Computed values

r²SCAN run on TaSc2C2N (P-3m1, trigonal) finished: modulus of rigidity (G) = 182 GPa, Young modulus = 433 GPa
r2SCAN+rVV10 run on Cs2VSe3 (cesium vanadium selenide) (C2/m, monoclinic) finished: weighted surface energy of the Wulff shape = 0.23 J/m2, fractional area of the dominant set of symmetry-equivalent faces on the Wulff polyhedron = 33 %, equilibrium morphology flatness = 1.02, elongation of the equilibrium morphology = 1.25, particle sphericity from the Wulff construction = 0.89, formation energy at a particle size of 5 nm = -1.213 eV per atom
r²SCAN run on FeCo2Si3 (P212121), (010) surface finished: electron work function = 4.58 eV
HSE run on ordered MgTe0.25S0.75 (Pmn21, orthorhombic) finished: theoretical band gap = 3.75 eV
r²SCAN run on intermetallic AcNi5 (P6/mmm, hexagonal) finished: density ρ = 9.89 g/cc, formation energy with respect to competing phases = -25 meV per atom, cohesive energy (E_coh) = 4.62 eV per atom, total density of states (TDOS) at E_F = 0.73 per eV per atom
r²SCAN run on Ba10O26P6 (P-1, triclinic) finished: ε_∞ (r2SCAN) = 2.89
r²SCAN run on KNa7GdGa5Ge6O24B2H8 (P1, triclinic) finished: V/N = 14.6 Å^3/atom
r2SCAN+rVV10 run on CaB6 (calcium boride) (Pm-3m, cubic) finished: modulus of rigidity (G) = 92 GPa, Young modulus = 232 GPa [measured: Young's modulus 451 GPa (CaB6 type)]
r2SCAN+rVV10 run on MgZn3Se4 (I-42m) finished: formation energy from the elements = -0.97 eV per atom
r²SCAN run on K2N2O5 (Pmn21, orthorhombic) finished: magnetic moment per atom = 0.00 μB per atom
r²SCAN run on intermetallic BaCu2Al (R-3m, rhombohedral) finished: γ (most stable face and termination) = 0.35 J/m2, work function of the most stable termination of the lowest-energy surface = 2.69 eV
r²SCAN run on Ba2MoO5 (barium molybdenum oxide) (Pnma, orthorhombic) finished: magnetic moment per atom = 0.00 μB per atom
the study of adsorption in HSE06+D4 (starting from r2SCAN's structures) run on TaTiZrLiC2S2(0001) slab (R3m, rhombohedral) finished: H* adsorption energy ΔE_ads (hybrid DFT, HSE06+D4) = 0.75 eV
r²SCAN run on Th (Fm-3m), (311) surface finished: specific surface energy = 1.29 J/m2
r²SCAN run on intermetallic YPd4Cu (I4/mmm, tetragonal) finished: density ρ = 10.07 g/cc, formation energy with respect to competing phases = 4 meV per atom, cohesive energy (E_coh) = 4.70 eV per atom, total density of states (TDOS) at E_F = 0.31 per eV per atom
HSE06 with spin-orbit coupling where it matters, averaged at 300 K, over all directions run on Ga3Cu3Si5P8S4 (P1, triclinic) finished: HSE06 mean hole effective mass m_h* = 0.91 m0